Computed values

crystal, case, theory, remark, "log₁₀ of the equilibrium fractional surface coverage of the undissociated molecule at 250 °C, reactions excluded"
amorphous SiO2 with 4.1 OH per nm², "Mo(CO)6 adsorbed on a full inhibitor layer of acetic acid (bound by AcOH + OH* → C2H3O2* + H2O; 3.4 per nm²), 1.45 nm² cell, gas at 10 Pa", transition-state theory on ωB97M-V//r2SCAN+rVV10, not checked against measurements; one patch of a glass that a learned potential made; the slab has a lower form; with estimated vibrations, -6.1